{"formula": "tetragonal CaMgIn", "sg": "P4/nmm", "case": "at 1 GPa", "xc": "PET-OMat-S (machine-learned potential)", "lowest zone-center optical phonon frequency (negative if imaginary) [cm-1]": 71.27}